Computed values

ordered Sc₀.₄In₀.₂Al₀.₄N (space group No. 12) by r2SCAN+D3(BJ)-ATM -> hole mass (harmonic mean over directions) 0.609 m_e
Na₂LiAgBe₄Sb₄ (space group No. 12) by DFT (r2SCAN) (remark: doubtful: this method may have relaxed the cell to another structure than the given one) -> hole mass (harmonic mean over directions) 0.372 m_e, shear modulus (Hill average) 23.53 GPa, Young's modulus (Hill average) 59.05 GPa, highest zone-centre vibration of the computed cell 554.2 cm⁻¹
CsVCl₆ (space group No. 216) by DFT (r2SCAN) (remark: doubtful) -> hole mass (harmonic mean over directions) 2.316 m_e
ordered Cd₀.₃₇₅Zn₀.₆₂₅S₀.₇₅Se₀.₂₅ (space group No. 156) by HLE17 -> hole mass (harmonic mean over directions) 0.596 m_e
Ge2O3 (space group P21/c) by DFT (r2SCAN) -> hole mass (harmonic mean over directions) 1.723 m_e
InAlO₃ (space group No. 11) by DFT (r2SCAN) (remark: doubtful) -> hole mass (harmonic mean over directions) 1.660 m_e
In3AlP3Sb (space group R3m) by DFT-PBEsol -> hole mass (harmonic mean over directions) 0.145 m_e, shear modulus (Hill average) 30.34 GPa, Young's modulus (Hill average) 78.43 GPa, elastic constant C11 108.0 GPa, elastic constant C12 41.68 GPa, elastic constant C13 37.38 GPa
MgCd3S3Se (space group Cm) by DFT (r2SCAN) -> hole mass (harmonic mean over directions) 0.423 m_e
Pd₂P₄SO₁₁ (space group No. 3) by DFT (r2SCAN) -> hole mass (harmonic mean over directions) 6.204 m_e, highest zone-centre vibration of the computed cell 1194 cm⁻¹
CsSr₂F₅ (space group No. 139) by DFT-PBEsol (remark: doubtful) -> hole mass (harmonic mean over directions) 3.439 m_e
Sr₂Au₂AsPO₈ (space group No. 38) by DFT (r2SCAN) -> hole mass (harmonic mean over directions) 1.218 m_e, highest zone-centre vibration of the computed cell 1014 cm⁻¹
InAl₂P₂As (space group No. 119) by WC -> hole mass (harmonic mean over directions) 0.243 m_e
Mg4SeO3 (space group Pm-3m) by mTASK -> hole mass (harmonic mean over directions) 0.765 m_e
ScGa4N5 (space group I-4m2) by DFT (r2SCAN) -> hole mass (harmonic mean over directions) 0.741 m_e
PbSnSeS (space group No. 25) by vdW-DF2 (remark: doubtful: the gap is so narrow that the bands may be inverted) -> hole mass (harmonic mean over directions) 0.136 m_e
GaAlS₃ (space group No. 9) by EV93 -> hole mass (harmonic mean over directions) 1.627 m_e
Cs₄BeBi₂ (space group No. 166) by DFT-PBEsol -> hole mass (harmonic mean over directions) 1.109 m_e, shear modulus (Hill average) 4.46 GPa, Young's modulus (Hill average) 11.75 GPa, elastic constant C11 17.10 GPa, elastic constant C12 8.38 GPa
YCdInO₄ (space group No. 160) by DFT-PBEsol (remark: doubtful) -> hole mass (harmonic mean over directions) 1.878 m_e
Cd₂SnS₃ (space group No. 164), cell parameters taken from Pb₂SnS₃ by DFT-PBEsol (remark: doubtful: the gap is so narrow that the bands may be inverted) -> hole mass (harmonic mean over directions) 0.559 m_e
La₃YO₈ (space group No. 8) by r2SCAN+D3(BJ) -> hole mass (harmonic mean over directions) 2.264 m_e
Sr2ScSbO6 (space group Fm-3m) by DFT (r2SCAN) (remark: doubtful) -> hole mass (harmonic mean over directions) 1.173 m_e
Sr₂TiGeO₆ (space group No. 225) by DFT-PBEsol (remark: doubtful) -> hole mass (harmonic mean over directions) 1.060 m_e
In₃Ga₃P₅As (space group No. 156) by DFT (r2SCAN) -> hole mass (harmonic mean over directions) 0.223 m_e
LuAlB₂O₆ (space group No. 148) by DFT-PBEsol (remark: doubtful) -> hole mass (harmonic mean over directions) 1.272 m_e